First-principles data

r²SCAN run on C3NbTaV2 (space group R3m) finished: density of states within about 0.2 eV of the Fermi energy = 0.513 states/eV per atom
HSEsol run on PdSb3Sc2 (space group P-4m2), +1.5% biaxial strain parallel to (001) finished: density of states within about 0.2 eV of the Fermi energy = 0.458 states/eV per atom
DFT-LDA run on Ni5Ge2Si3 (space group P2/m), at 4.5 GPa finished: density of states within about 0.2 eV of the Fermi energy = 0.389 states/eV per atom
LAK run on Co7Sn (space group Fm-3m), uniaxial [110] strain of +1.6% finished: density of states within about 0.2 eV of the Fermi energy = 0.729 states/eV per atom, spin polarization near the Fermi level = -60.64 %, largest local magnetic moment (spin contribution) = 1.979 μ_B
HLE17 run on Se6SnTi2 (space group P-31m), under 0.5 GPa finished: density of states within about 0.2 eV of the Fermi energy = 0.242 states/eV per atom
r²SCAN+D4 run on 1T-SiTe2, +2.4% uniaxial deformation along [1-100], cell otherwise fixed finished: density of states within about 0.2 eV of the Fermi energy = 0.417 states/eV per atom, mean Fermi speed = 4.666 10⁵ m/s, strain-induced change in total energy = 4.120 meV/atom, uniaxial stress σ (positive in tension) = 1.968 GPa
LDA+SOC run on GeTeU (space group I4/mmm) finished: density of states within about 0.2 eV of the Fermi energy = 1.891 states/eV per atom, largest local magnetic moment (spin contribution) = 1.128 μ_B, max. abs. orbital moment on a single atom = 1.989 μ_B; vs observed: ordered moment 1.5 μB (GeTeU type, for U)
r²SCAN run on FeCo4In5 (space group P4/mmm) finished: density of states within about 0.2 eV of the Fermi energy = 0.580 states/eV per atom, spin polarization near the Fermi level = -32.97 %, largest local magnetic moment (spin contribution) = 2.729 μ_B
r²SCAN run on PdRh (space group I41/amd) finished: density of states within about 0.2 eV of the Fermi energy = 1.661 states/eV per atom, mean Fermi speed = 3.122 10⁵ m/s
AM05 run on Cr3Si-type AlNb3, under 4.5 GPa finished: density of states within about 0.2 eV of the Fermi energy = 1.460 states/eV per atom
rev-vdW-DF2 run on NbSe2Te2Zr (space group P3m1) finished: density of states within about 0.2 eV of the Fermi energy = 0.591 states/eV per atom
DFT-LDA run on Pd3InSn2 (space group P6/mmm) finished: density of states within about 0.2 eV of the Fermi energy = 0.287 states/eV per atom
r²SCAN run on In3Ni4SbSn2 (space group P3m1), -3.6% equibiaxial strain in (0001), other strain components zero finished: density of states within about 0.2 eV of the Fermi energy = 0.333 states/eV per atom, strain-induced change in total energy = 39.24 meV/atom, average in-plane stress (σ_xx + σ_yy)/2 (tensile > 0) = -11.44 GPa
SCAN run on As2GaNi7 (space group I4/mmm) finished: density of states within about 0.2 eV of the Fermi energy = 0.409 states/eV per atom
rev-vdW-DF2 run on CdAsI (space group P21/m), +3% biaxial strain in the (001) plane finished: density of states within about 0.2 eV of the Fermi energy = 0.223 states/eV per atom
HSE run on Hf2Ni3Si4 (space group P-3m1) finished: density of states within about 0.2 eV of the Fermi energy = 0.250 states/eV per atom
optPBE-vdW run on HfSe6Ti2 (space group C2/m) finished: density of states within about 0.2 eV of the Fermi energy = 0.235 states/eV per atom
GGA-PBEsol run on CuNi2AuIn2 (space group Cmmm), -1.5% uniaxial strain along [001] finished: density of states within about 0.2 eV of the Fermi energy = 0.581 states/eV per atom, strain-induced change in total energy = 2.068 meV/atom, uniaxial stress σ (positive in tension) = -2.587 GPa
TPSS run on AgMgZr (space group P4/nmm) finished: density of states within about 0.2 eV of the Fermi energy = 0.391 states/eV per atom
LDA (VWN) run on ordered Mg0.5Cd0.5Se (space group P4/mmm) finished: density of states within about 0.2 eV of the Fermi energy = 0.171 states/eV per atom, mean Fermi speed = 3.519 10⁵ m/s
DFT-LDA run on Ni5Sn (space group C2/m) finished: density of states within about 0.2 eV of the Fermi energy = 1.252 states/eV per atom
HISS run on Al3InN3Sb (space group Cm) finished: density of states within about 0.2 eV of the Fermi energy = 0.101 states/eV per atom
HISS run on Co4GaInY4 (space group C2), ferromagnetic finished: density of states within about 0.2 eV of the Fermi energy = 0.428 states/eV per atom, spin polarization near the Fermi level = -27.50 %, largest local magnetic moment (spin contribution) = 1.944 μ_B
HSE12 run on MoN (space group P63/mmc), +3% [0001]/[11-20] shear strain finished: density of states within about 0.2 eV of the Fermi energy = 0.249 states/eV per atom, strain-induced change in total energy = 7.785 meV/atom, shear stress τ = 8.428 GPa